{"compound": "MnPt3O4", "space_group": "Cmmm", "method": "r2SCAN+U", "formation energy [eV/atom]": -0.87}